compound; space group; system; theory; elastic modulus C33 [GPa]; elastic modulus C44 [GPa]; Hill-averaged Poisson ratio; longitudinal sound speed in the polycrystalline material [km/s]; shear sound speed (polycrystalline) [km/s]; ΘD (elastic) [K]
BaTiF6; R-3m; keeping the BaGeF6 lattice; DFT (PBEsol); 142.5; 20.01; 0.312; 4.861; 2.542; 354.0